First-principles data

* Mg3F2Br4 (I4/mmm), Se substituting for Br, 1 in 16: r2SCAN meta-GGA (remark: doubtful: it includes the strain energy of another functional's geometry) substitution energy 2.2 eV
* CuPt-ordered InAlP2 (R3m), Sn substituting for In, 1 in 7: DFT (PBEsol) substitution energy 1.1 eV
* TaSiC2 (P3m1), carbon-site nitrogen (NC) (next to 1 Si and 3 Ta), 1 out of 16: MACE-MPA-0 (machine-learned potential) substitution energy -1.9 eV
* Sn2S3Te (Ima2), sulfur-site nitrogen (NS) (site 1 of 2), 1 out of 12: MACE-MPA-0 (machine-learned potential) substitution energy 2.3 eV
* GaSc3N4 (Pmm2), gallium-site silicon (SiGa), 1 out of 4: DFT (PBEsol) (remark: doubtful: it includes the strain energy of another functional's geometry) substitution energy -0.6 eV
* TiTaMo6 (P4/mmm), titanium-site lead (PbTi), 1 out of 4: WC (remark: doubtful: it includes the strain energy of another functional's geometry) substitution energy 3.3 eV
* CdHgTe2 (P3m1), mercury-site gold (AuHg), 1 out of 9: DFT (PBEsol) substitution energy 0.7 eV
* InAl2P2As (Imm2), Sn substituting for In, 1 in 5: DFT (PBEsol) substitution energy 1.0 eV
* Zn3S2Se (P3m1), zinc-site cadmium (CdZn) (site 6 of 6), 1 out of 18: rSCAN (remark: doubtful: it includes the strain energy of another functional's geometry) substitution energy 0.6 eV
* InGa3Te2Se2 (P3m1), gallium-site lead (PbGa) (next to 1 Ga and 3 Te), 1 out of 12: DFT-LDA (remark: doubtful: it includes the strain energy of another functional's geometry) substitution energy 1.4 eV
* Ti3NbSi8 (Cm), titanium-site molybdenum (MoTi) (site 1 of 2), 1 out of 6: SevenNet-l3i5 (machine-learned potential) substitution energy 0.3 eV
* CSi3 (P3m1), carbon-site arsenic (AsC) (site 1 of 2), 1 out of 8: DFT (PBE) substitution energy 0.1 eV
* MgO (I4/mmm), oxygen-site nitrogen (NO), 1-in-27 doping, with +0.8% equibiaxial strain parallel to (001): r2SCAN+D3(BJ)-ATM substitution energy 6.3 eV
* SrB4S7 (Pmn2_1), strontium-site lanthanum (LaSr), 1 out of 4: DFT (PBEsol) substitution energy 0.8 eV
* Mg3CdS4 (R3m), cadmium-site indium (InCd), 1-in-4 doping, with -1.5% equibiaxial strain parallel to (111): PBEsol+D3 (remark: doubtful: it includes the strain energy of another functional's geometry) substitution energy 1.1 eV
* Mg2Zn2SSe3 (P3m1), sulfur-site phosphorus (PS), 1 out of 4: SevenNet-l3i5 (machine-learned potential) substitution energy 2.3 eV
* MgZnSi2O6 (R3), silicon-site germanium (GeSi) (site 1 of 2), 1 out of 8: DFT-LDA (remark: doubtful) substitution energy 3.2 eV
* Ti4AlGeC2 (P-6m2), aluminum-site mercury (HgAl), ε_biaxial = -1.2%, strain plane (0001) in the ordered-cell basis, doping level 1/4: DFT (PBE) substitution energy 0.7 eV
* Bi2Al4O9 (Pbam), bismuth-site lead (PbBi), 1 out of 4: MACE-MPA-0 (machine-learned potential) substitution energy 1.0 eV
* WMoS3Se (P3m1), tungsten-site niobium (NbW) (site 1 of 2), 1 out of 6: PW91 (remark: doubtful: it includes the strain energy of another functional's geometry) substitution energy -0.7 eV
* TaMo3S8 (P-6m2), P substituting for S (site 4 of 4), 1 in 24: PBE+D3(BJ) substitution energy 1.8 eV
* HfGe2SiO8 (Pmmm), germanium-site indium (InGe) (site 1 of 2), 1 out of 6: TPSS (remark: doubtful: it includes the strain energy of another functional's geometry) substitution energy 2.0 eV
* In3Ga2AlN6 (Cm), Ge substituting for Ga (site 1 of 2), 1 in 6: r2SCAN+rVV10 substitution energy 1.5 eV
* WZrSeTe3 (P3m1), zirconium-site niobium (NbZr), 1 out of 4: PBE+rVV10L (remark: doubtful: it includes the strain energy of another functional's geometry) substitution energy 1.0 eV
* Ga5AlAs3Sb3 (R3), gallium-site lead (PbGa) (site 3 of 3), 1 out of 10: PET-OMat-S (machine-learned potential) substitution energy 1.2 eV
* WMoS2Te2 (P3m1), tellurium-site phosphorus (PTe) (site 1 of 4), 1 out of 12: SevenNet-0+D3(BJ) (machine-learned potential) substitution energy -0.2 eV
* Sn2GeSiO8 (C2/m), tin-site indium (InSn), 1 out of 6: DFT-LDA substitution energy 2.1 eV
* Li4RhH4 (I4/m), rhodium-site palladium (PdRh), 1 out of 4: PET-OMat-S (machine-learned potential) substitution energy 0.4 eV
* Al3InN4 (P-43m), Cd substituting for In, 1 in 4: DFT (PBEsol) (remark: doubtful: it includes the strain energy of another functional's geometry) substitution energy 2.5 eV
* romarchite (SnO), tin-site bismuth (BiSn), 1 out of 16: r2SCAN+rVV10 (remark: doubtful: it includes the strain energy of another functional's geometry) substitution energy 1.5 eV
* HfZr (P-6m2), zirconium-site sodium (NaZr), 1 out of 18: PET-OMat-S (machine-learned potential) substitution energy 1.7 eV
* La2TiBiO6 (R3), titanium-site tin (SnTi), 1 out of 4: RPBE (remark: doubtful: it includes the strain energy of another functional's geometry) substitution energy 5.3 eV